{"formula": "Ni3Pt", "sg": "I4/mmm, tetragonal", "xc": "HSE06", "net magnetization [μ_B/atom]": 0.8, "experiment": "Ni0.75Pt0.25 (alloy): saturation moment per atom 0.44 μB"}
{"formula": "Pt2Ge2TeSe", "sg": "P21", "case": "4 + 4 superlattice", "xc": "HSE06", "theoretical density [g/cm³]": 10.59, "mean nearest-neighbour (NN) spacing [Å]": 2.512, "unit-cell edge length a [Å]": 6.151, "b lattice parameter [Å]": 6.152, "cell parameter along the c axis [Å]": 12.30, "cell angle beta (conventional cell) [degrees]": 90.05}
{"formula": "LaYAg2", "sg": "Fm-3m, cubic", "xc": "rSCAN", "N(E) within ~0.4 eV of EF [states/eV per atom]": 0.842}
{"formula": "Cu2SiGeAs2Te2", "sg": "R3m, rhombohedral", "case": "2 + 2 superlattice", "xc": "r²SCAN", "ΔHf [eV atom⁻¹]": 0.0}
{"formula": "MnMoCo2Ni4", "sg": "P4/mmm", "case": "1 + 1 superlattice", "xc": "PBEsol+SOC", "N(E) within ~0.4 eV of EF [states/eV per atom]": 1.001, "highest spin moment of any atom [μ_B]": 3.095, "largest single-atom μ_orb (magnitude) [μ_B]": 0.028}
{"formula": "SrAsH", "sg": "R3m, rhombohedral", "xc": "BLYP", "calculated energy band gap [eV]": 0.9}
{"formula": "In2AlGaSe6", "sg": "R3m, rhombohedral", "case": "1 + 1 superlattice", "xc": "rev-vdW-DF2", "cell volume per atom [Å^3/atom]": 26}
{"formula": "molybdenum (Mo)", "sg": "Im-3m, cubic", "xc": "EAM (force field)", "bulk modulus B [GPa]": 261, "experiment": "bulk modulus 261 GPa (293 K)"}
{"formula": "In4HgSeTe2", "sg": "P2/m, monoclinic", "xc": "PET-MAD-S 1.6 (machine-learned potential)", "bulk modulus B [GPa]": 38}
{"formula": "V6GaIr", "sg": "F4132", "case": "2 + 2 superlattice", "xc": "OFR2", "remark": "doubtful: it includes the strain energy of another functional's geometry", "ΔHf [eV atom⁻¹]": -0.4}
{"formula": "IrSeF", "sg": "P3m1", "xc": "DD-r²SCANH", "calculated energy band gap [eV]": 2.2}
{"formula": "Ni2ZrTi", "sg": "P-1, triclinic", "case": "4 + 4 superlattice", "xc": "optB88-vdW", "N(E) within ~0.4 eV of EF [states/eV per atom]": 0.833}
{"formula": "BaCaAu6Ga2", "sg": "P4mm, tetragonal", "case": "1 + 1 superlattice", "xc": "r²SCAN", "N(E) within ~0.4 eV of EF [states/eV per atom]": 0.381}
{"formula": "NpAlGa", "sg": "P6/mmm, hexagonal", "case": "1 + 1 superlattice", "xc": "PBEsol", "net magnetization [μ_B/atom]": 1.2}
{"formula": "Nb2Pd3Pt3", "sg": "Pmmn, orthorhombic", "case": "2 + 2 superlattice", "xc": "PBEsol", "calculated energy band gap [eV]": 0.0}
{"formula": "TaNbIr6", "sg": "P-3m1, trigonal", "case": "2 + 2 superlattice", "xc": "PET-OMat-S (machine-learned potential)", "cell volume per atom [Å^3/atom]": 15}
{"formula": "AgCu2I2Br2", "sg": "P-42m, tetragonal", "case": "2 + 2 superlattice", "xc": "r²SCAN", "N(E) within ~0.4 eV of EF [states/eV per atom]": 0.842}
{"formula": "VPdAu", "sg": "Pmmn", "case": "2 + 2 superlattice", "xc": "PBEsol", "theoretical density [g/cm³]": 13.38, "mean nearest-neighbour (NN) spacing [Å]": 2.672, "unit-cell edge length a [Å]": 2.775, "b lattice parameter [Å]": 8.257, "cell parameter along the c axis [Å]": 7.676, "Pd–neighbour distance averaged over the 12 closest atoms [Å]": 2.725}
{"formula": "V2Ru2CoNiPt2", "sg": "Pmmm, orthorhombic", "case": "2 + 2 superlattice", "xc": "MACE-MPA-0 (machine-learned potential)", "cell volume per atom [Å^3/atom]": 13}
{"formula": "titanium monoxide (TiO)", "sg": "P-62m, hexagonal", "xc": "r²SCAN", "N(E) within ~0.4 eV of EF [states/eV per atom]": 0.194}
{"formula": "BaPdAgBi2", "sg": "P4/nmm, tetragonal", "xc": "vdW-DF-cx", "N(E) within ~0.4 eV of EF [states/eV per atom]": 0.382}
{"formula": "Ta3Nb3Zn2", "sg": "R-3, rhombohedral", "case": "2 + 2 superlattice", "xc": "PBEsol", "ΔHf [eV atom⁻¹]": 0.0}
{"formula": "ZrSnSe2S2", "sg": "P-4, tetragonal", "case": "2 + 2 superlattice", "xc": "PET-OMat-S (machine-learned potential)", "Voigt–Reuss–Hill shear modulus [GPa]": 5.38, "polycrystalline Young's modulus (Hill) [GPa]": 13.44, "ν_VRH": 0.250, "longitudinal wave velocity of the polycrystalline aggregate [km/s]": 2.116, "transverse wave speed cT in a polycrystalline solid [km/s]": 1.223, "Debye temperature derived from elastic moduli [K]": 125.7}
{"formula": "La2FeIrPd2Sb4", "sg": "P21/m", "case": "2 + 2 superlattice", "xc": "PBEsol", "remark": "doubtful: the k-mesh, or the interpolation on it, may be too coarse", "N(E) within ~0.4 eV of EF [states/eV per atom]": 0.591}